When Ca2MgPd4As3 (space group P-4m2) is calculated with DFT-r2SCAN, the NN Pd–As separation is 2.42 Å, the NN Mg–Pd separation is 2.62 Å and the NN Ca–As separation is 3.13 Å. When C22H16Cl2N6O4 (space group P-1) is calculated with r²SCAN+rVV10, the electric field gradient Vzz at Cl is 36.6 ×10²¹ V/m², the (Vxx − Vyy)/Vzz at the Cl site is 0.14, the Cl quadrupolar coupling constant CQ (absolute value) is 72.4 MHz and the highest-frequency Cl NQR line is 36.3 MHz.